Computed values

- Ni2CuAl4 (R-3m): optB88-vdW calculated Eg 0.00 eV
- tetragonal MnAu5In (P4/mmm), Ga at the In position, 1 in 4: r2SCAN+rVV10 DOS near EF (about ±0.4 eV) 0.368 states/eV per atom, spin polarization P close to the Fermi level -17.14 %, net μ_spin per cell 18.73 μB, maximum atom-resolved spin moment 4.485 μB